Calculated properties

## CuNaCsP [#11]
MACE-MPA-0 (machine-learned potential) results
energy of formation: -0.32 eV/atom

## VZrHfS₆ [#8], two-dimensional structure, 1-layer
PET-OMat-S (machine-learned potential) results
remark: doubtful: it includes the strain energy of another functional's geometry
energy of formation: -1.27 eV/atom

## Al₈PtCo₅ [#10]
PET-OMat-S (machine-learned potential) results
energy of formation: -0.56 eV/atom

## Ti2VPd8 [C2/m]
PBEsol results
energy of formation: -0.49 eV/atom